Simulation summary

According to GGA-PBEsol, PbCuO2 [Cmmm] (on the lattice of CaCuO2) has an electronic DOS in a window of about ±0.2 eV centered on the Fermi energy of 0.303 states/eV per atom, a G_VRH of 44.43 GPa, a VRH Young's modulus of 125.1 GPa, a νH of 0.408, a polycrystalline longitudinal sound velocity of 5.128 km s⁻¹ and a transverse acoustic velocity vT in polycrystalline form of 2.019 km s⁻¹.
According to GGA-PBEsol, PuPd3C [Pm-3m] has a net spin moment of 1.0 μ_B/atom.
According to evGW@r2SCAN, LiScZr2O6 [R3] has a calculated direct gap Eg,dir of 7.226 eV.
According to r²SCAN, Ti2Cr2CN3 [Cmm2] (uniaxially strained by +1% along [001]) has a calculated band gap Eg of 0.0 eV.
According to r²SCAN, orthorhombic LaTiO3 [Pnma] (uniaxially strained by +1.6% along [001]) has a maximum first-shell O–neighbour separation r_max of 2.025 angstrom and a ⟨ε⊥⟩ of -0.601 %.
According to r²SCAN, ZnAl2O4 spinel (uniaxially strained by +0.5% along [110]) (remark: doubtful) has an orientationally averaged effective hole mass (harmonic average) of 0.937 mₑ.
According to PET-OMat-S+D3(BJ) (machine-learned potential), Sn2Cd2Se3Te [C2/m] has a formation energy per atom of -0.4 eV/atom.
At the PET-OMat-S+D3(BJ) (machine-learned potential) level, CaVI4 [P2/m] shows a cell volume per atom of 35 Å^3/atom.
At the r²SCAN level, Mg2Sn5S5Se2 [R3m] (lattice parameters set to Mg2Pb5S5Se2 values) shows an electronic DOS in a window of about ±0.4 eV centered on the Fermi energy of 0.045 states/eV per atom.
According to HISS, AgZnBi [C2/m] ((010)-plane biaxial strain: +2.4%, cell clamped out of plane) has a calculated band gap Eg of 0.0 eV.
At the GGA-PBEsol level, Cr7Ga [I4/mmm] (remark: doubtful; without LO-TO splitting) shows a highest Γ-point phonon frequency of 329 cm-1.
According to HSE06+D3(BJ), Ge2S2SeTe [Pm] (biaxial ε∥ = +1%, (100) plane) has a calculated band gap Eg of 0.0 eV.
At the GGA-PBEsol level, CmCl3 [P6_3/m] shows a cell volume per atom of 24 Å^3/atom.
At the PET-OMat-S (machine-learned potential) level, KNa2P [Pmmn] shows a G_VRH of 9.78 GPa, a VRH Young's modulus of 24.26 GPa, a νH of 0.241, a polycrystalline longitudinal sound velocity of 4.133 km s⁻¹, a transverse acoustic velocity vT in polycrystalline form of 2.416 km s⁻¹ and a Debye temperature ΘD from the average sound velocity of 260.4 K.
According to HSE06+D3, C4F6 [R-3m] (+3% biaxial strain in the (0001) plane, other dimensions held) has a calculated band gap Eg of 7.8 eV.
According to GGA-PBEsol, KYbSe2 [P6_3/mmc] has a C33 of 71.54 GPa, a C44 of 24.43 GPa, a νH of 0.240, a polycrystalline longitudinal sound velocity of 3.666 km s⁻¹, a transverse acoustic velocity vT in polycrystalline form of 2.144 km s⁻¹ and a Debye temperature ΘD from the average sound velocity of 235.3 K.